With r2SCAN, we obtain for neutral V(As) (site 4 of 5) in tetragonal ordered In0.75Ga0.25As (P-4m2) (32-atom cell, from the pure elements) an energy of formation of 2.49 eV.
With HSE06, we obtain for a neutral Pt vacancy (site 3 of 3) in Pt5Sn (C2/m) (36-atom cell, Pt-rich) (remark: doubtful: it includes the strain energy of another functional's geometry) an energy of formation of 0.70 eV.